{"formula": "O vacancy with 2 N in place of 2 O beside it near the interface of orthorhombic Hf0.5Zr0.5O2(100) on amorphous SiO2", "case": "0.7 Å from interface 1, on the orthorhombic Hf0.5Zr0.5O2 side", "xc": "TASK", "remark": "one site in one model; a metastable level in HSE06; involves a charge at which two N have bonded as N2 or its anion; includes a wider rearrangement of the stack; its depth differs with its charge; the same calculation in HSE06 missed its lab check", "E_t − E_V (+6/+5, o-Hf0.5Zr0.5O2) [eV]": 1.81}